At the transition-state theory on optB88-vdW//r²SCAN+rVV10 (no better than guessing on published processes) level, the initial uptake of methylsilane with no inhibitor on Si0.5Ge0.5(100)-(2×1), with one H on each dimer atom versus amorphous SiO2 with 4.1 OH per nm² (precursor at 10 Pa) (remark: r2SCAN+rVV10 missed its lab check on sticking probabilities; first steps on ideal surfaces, not a film's selectivity; one patch of a glass that a learned potential made; the slab has a lower form; this approach missed its lab check on selectivity) shows a log10 of the uptake rate on H-terminated SiGe over that on SiO2 (400 °C) of -3.3, a log10 of the uptake rate on H-terminated SiGe over that on SiO2 (500 °C) of -2.8 and a log10 of the uptake rate on H-terminated SiGe over that on SiO2 (600 °C) of -2.3.